{"formula": "IrSF", "sg": "P3m1", "xc": "rVV10", "calculated smallest direct gap [eV]": 1.806}
{"formula": "Pt₅Al", "sg": "#123", "xc": "EAM (force field)", "bulk modulus [GPa]": 230}